- type-A NiSi2/Si interface with a doping concentration of 2.5 × 10²⁰ cm⁻³: PBE ΦBn 0.315 eV, work of separation 2.25 J/m², Fermi-level penetration into the slab's own bands 0.00 eV, log₁₀ ρc (n-type) -9.01 Ω cm², log₁₀ ρc (p-type) -8.80 Ω cm²